Simulation summary

hydroxylated monoclinic ZrO2(001), with 7.5 bridging OH per nm², C atom (in C6H16HfN2; bonded to 3 H and N; one of 2 alike) of the adsorbed product of the step O-H* + O-Hf(NEtMe)3* → (O)2Hf(NEtMe)2* + HNEtMe (earlier: Hf(NEtMe)4 binds at O-H and loses NEtMe as HNEtMe), coverage 0.93 per nm² | r2SCAN ΔSCF on r2SCAN+rVV10 geometries (remark: not checked against measurements; the product may have lower forms) | core-level shift of C 1s, referenced to C bonded to 3 H and N in isolated Hf(NEtMe)4, mean of 4 such atoms: -0.10 eV | initial-state term of the C 1s BE shift, ref. C bonded to 3 H and N in gaseous Hf(NEtMe)4 (average of 4 such atoms): 0.65 eV | ΔBE_final(C 1s) vs. gas-phase TEMAHf, C with 3 H and N neighbours, mean over 4 such atoms: -0.75 eV
α-cristobalite SiO2(101) surface with 4.9 single silanol groups per nm², C atom (in a molecule with no bond to the surface; bonded to 3 H and N) of intact adsorbed MeNH2, coverage 0.61 per nm² | r2SCAN ΔSCF on r2SCAN+rVV10 geometries (remark: not checked against measurements) | core-level C 1s binding-energy shift (relative to C bonded to 3 H and N in gaseous MeNH2): -0.03 eV | initial-state part of the C 1s shift (relative to C bonded to 3 H and N in gaseous MeNH2): 0.83 eV | final-state (screening) part of the C 1s shift (relative to C bonded to 3 H and N in gaseous MeNH2): -0.86 eV
bare a-Al2O3 surface, C atom (bonded to 3 H and N; one of 2 alike) of intact adsorbed HNMe2, coverage 0.90 per nm² | r2SCAN ΔSCF on r2SCAN+rVV10 geometries (remark: not checked against measurements; one small patch, and a learned potential made the glass) | core-level shift of C 1s, referenced to C bonded to 3 H and N in isolated gas-phase HNMe2: 0.89 eV | initial-state part of the C 1s shift (relative to C bonded to 3 H and N in gaseous HNMe2): 1.86 eV | final-state (screening) part of the C 1s shift (relative to C bonded to 3 H and N in gaseous HNMe2): -0.97 eV
CoSi2(111) without adsorbates, its outer trilayer consisting of one Co plane between two Si planes, C atom (bonded to H, 2 C and Hf) of intact adsorbed HfCp(NMe2)3, coverage 0.91 per nm² | r2SCAN ΔSCF on r2SCAN+rVV10 geometries (remark: not checked against measurements; partly dissociated, with a bond stretched by over 18%; the hole is probably overscreened in this small cell; a charge-transfer final state, so the main line may lie higher) | core-level C 1s binding-energy shift (relative to C bonded to H, 2 C and Hf in gaseous HfCp(NMe2)3, after adding the adsorbate-free surface's work function): -0.60 eV | final-state (screening) part of the C 1s shift (relative to C bonded to H, 2 C and Hf in gaseous HfCp(NMe2)3, after adding the adsorbate-free surface's work function): -1.41 eV
hydroxyl-terminated monoclinic HfO2 (-111) (terminal OH: 2.3 nm⁻², bridging OH: 2.3 nm⁻², H2O: 2.3 nm⁻²), C atom (bonded to O and 2 C, and to O of the surface) of intact adsorbed hexafluoroacetylacetone (enol), coverage 0.76 per nm² | r2SCAN ΔSCF on r2SCAN+rVV10 geometries (remark: not checked against measurements; at best metastable, as a reacted form is lower; a bond of the surface opens) | change in carbon 1s binding energy from that of carbon bonded to O and 2 C in gaseous hexafluoroacetylacetone at heavy-atom distances of 1.31, 1.36 and 1.52 Å: -0.91 eV | initial-state part of the C 1s shift (relative to C bonded to O and 2 C in gaseous Hhfac, 1.31, 1.36 and 1.52 Å from its heavy neighbours): 0.08 eV | final-state (screening) part of the C 1s shift (relative to C bonded to O and 2 C in gaseous Hhfac, 1.31, 1.36 and 1.52 Å from its heavy neighbours): -0.99 eV
clean Ta(110) surface, C atom (in C3H9Si; bonded to 3 H and Si) of reacted SiMe3Cl (split into C3H9Si (on Ta) and Cl (on Ta)), coverage 0.81 per nm² | RPBE ΔSCF on r2SCAN+rVV10 geometries (remark: not checked against measurements; other products may be lower) | C 1s core-level shift relative to C bonded to 3 H and Si in gas-phase SiMe3Cl (adsorbate-free surface's work function added): -1.57 eV
clean β-Ga2O3(010) slab, C atom (in C2H6Al; bonded to 3 H and Al) of reacted AlMe3 (split into C2H6Al (on Ga and O) and CH3 (on Ga)), coverage 0.73 per nm² | r2SCAN ΔSCF on r2SCAN+rVV10 geometries (remark: not checked against measurements; the surface is metastable, as it has a lower form; other products may be lower) | C 1s CLS (reference: C bonded to 3 H and Al in TMAl gas): 0.01 eV | initial-state shift ΔE_init(C 1s) relative to C bonded to 3 H and Al in a free AlMe3 molecule: 0.95 eV | final-state relaxation contribution to the C 1s BE shift with respect to the C atom bonded to 3 H and Al in the gas-phase trimethylaluminium molecule: -0.94 eV
4H-SiC (11-20), clean, C atom (in CH3; bonded to 3 H, and to Si of the surface) of reacted InMe3 (split into CH3In (on C and Si), CH3 (on Si) and CH3 (on C)), coverage 0.93 per nm² | PBEsol ΔSCF on r2SCAN+rVV10 geometries (remark: not checked against measurements; other products may be lower) | ΔEB(C 1s) relative to gas-phase TMIn (C bound to 3 H and In): -0.71 eV
OH- and H-passivated Si(100)-2×1 (one of each per dimer, OH lining one side of the row and H the other), C atom (in a molecule with no bond to the surface; bonded to H, C and N; C-C 1.37 Å, C-N 1.37 Å) of intact adsorbed imidazole, coverage 0.85 per nm² | HSE06 ΔSCF on r2SCAN+rVV10 geometries (remark: not checked against measurements; the surface is metastable, as it has a lower form) | core-level C 1s binding-energy shift (relative to C bonded to H, C and N in gaseous imidazole, 1.37 and 1.37 Å from its heavy neighbours): -0.26 eV
clean β-Si3N4(0001) slab, C atom (bonded to 3 H and C; one of 2 alike) of intact adsorbed AlMe2(OiPr), coverage 0.67 per nm² | r2SCAN ΔSCF on r2SCAN+rVV10 geometries (remark: not checked against measurements; the surface is metastable, as it has a lower form; at best metastable, as a reacted form is lower) | C 1s ΔBE relative to C bound to 3 H and C in gas-phase DMAI: 0.77 eV | initial-state part of the C 1s shift (relative to C bonded to 3 H and C in gaseous AlMe2(OiPr)): 1.73 eV | final-state part of the C 1s core-level shift relative to C bonded to 3 H and C in gas-phase AlMe2(OiPr): -0.96 eV
θ-TaN(0001), with a full layer of NH in the places of the next N, C atom (in C6H18HfN3; bonded to 3 H and N; one of 6 alike) of the adsorbed product of the step N-H* + Hf(NMe2)4 → N-Hf(NMe2)3* + HNMe2, coverage 1.12 per nm² | RPBE ΔSCF on r2SCAN+rVV10 geometries (remark: not checked against measurements; an idealized termination; the program warned about the relaxation's electronic state; the slab is probably too thin, so it may be 0.4 eV off; the product may have lower forms; the hole is probably overscreened in this small cell) | core-level C 1s binding-energy shift (relative to C bonded to 3 H and N in gaseous Hf(NMe2)4, a mean over 8 such atoms, after adding the adsorbate-free surface's work function): -2.47 eV
clean Ru(0001) surface, C atom (bonded to 3 H and C; one of 3 alike) of intact adsorbed tBuOH, coverage 0.99 per nm² | PBEsol ΔSCF on r2SCAN+rVV10 geometries (remark: not checked against measurements) | core-level C 1s binding-energy shift (relative to C bonded to 3 H and C in gaseous tBuOH, after adding the adsorbate-free surface's work function): -0.86 eV